Simulation summary

| Formula | System | Theory | Remark | Total energy of the corresponding bulk phase relative to the bulk m-phase (P21/c) [meV per cation] |
|---|---|---|---|---|
| free-standing (100) slab of polar orthorhombic (Pca21) HfO2 with 2 cation layers | polar axis c, bare | r²SCAN on r²SCAN+rVV10 geometries | not checked against measurements | 61.7 |